Computed values

| formula | symmetry | system | experiment | functional | work function [eV] |
|---|---|---|---|---|---|
| Si₇As₅ | P2/m, no. 10 | (101) facet | - | r2SCAN | 5.04 |
| MgCoB₄ | Pbam, no. 55 | (041) facet, non-spin-polarized | - | r2SCAN | 4.57 |
| Y₄Tc₆RuRh | P-3m1, no. 164 | (10-12) facet | - | r2SCAN | 3.35 |
| Pd₆TeS₈ | Fm-3m, no. 225 | (100) facet | - | r²SCAN+rVV10 | 4.71 |
| TaNb2B2 | P4/mbm | (100) surface | - | r2SCAN | 3.87 |
| NiBeSi | Pnma, no. 62 | (001) facet, non-spin-polarized | - | PBEsol | 5.06 |
| Ta₂CN | P6₃/mmc, no. 194 | (10-10) facet | - | r2SCAN | 4.38 |
| Zr2B2N | R-3m | (01-15) surface | - | r2SCAN | 3.49 |
| TiNb₂ | P2₁/m, no. 11 | (610) facet | - | r²SCAN+rVV10 | 4.59 |
| TiRe5O18 | P-3m1 | (10-10) surface | - | r2SCAN | 6.16 |
| LiMoN₂ | P6₃/mmc, no. 194 | (10-12) facet | - | r2SCAN | 5.29 |
| NiCd | P4/mmm | (110) surface, no spin | - | r2SCAN | 4.28 |
| La₃MgSb₅ | P6₃/mcm, no. 193 | (11-22) facet | - | r2SCAN | 3.87 |
| TaSi₂ | I4/mmm, no. 139 | (110) facet | TaSi2 (P6222): work function 4.71 eV (298 K) | PBEsol | 4.14 |
| V₂BeSi₃ | C222₁, no. 20 | (100) facet | - | r2SCAN | 4.11 |
| Ni4SiB | P21/m | (112) surface, no spin | - | r2SCAN | 5.03 |